DFT results

With HSE06 on r2SCAN geometries, we obtain for an H atom (of a hydroxyl; nearest O at 0.975 and 2.35 Å; its O has Zn at 1.97 Å (which has 4 O), In at 2.12 Å (4 O), In at 2.49 Å (6 O)) at interstitial H (charge +1; as a hydroxyl; nearest metals Zn at 2.4 Å, In at 2.6 Å, In at 2.9 Å, In at 3.1 Å and Ga at 3.2 Å) in a-InGaZnO4 at a low density of 5.24 g/cm³ (remark: such values missed their lab check, which had only other elements; a learned potential made the glass) a ²H quadrupolar coupling constant (C_Q) of 0.273 MHz and an asymmetry parameter η of the electric field gradient tensor of 0.03.
Calculations on an H atom (of a hydroxyl; nearest O at 1.003 and 1.65 Å; its O has Ga at 1.90 Å (which has 4 O), Ga at 1.98 Å (3 O)) at interstitial H (charge -1; as a hydroxyl; nearest metals Ga at 2.5 Å, Ga at 2.7 Å, In at 2.8 Å, In at 3.0 Å and Ga at 3.2 Å) in amorphous In-Ga-Zn-O (In:Ga:Zn = 2:3:1) with HSE06 on r2SCAN geometries (remark: such values missed their lab check, which had only other elements; a learned potential made the glass; it may ionize in a larger cell; metals trap two of the electrons, and in HSE06 such forms are almost never as stable as charge +1) yield a ²H quadrupolar coupling constant (C_Q) of 0.193 MHz and an asymmetry parameter η of the electric field gradient tensor of 0.07.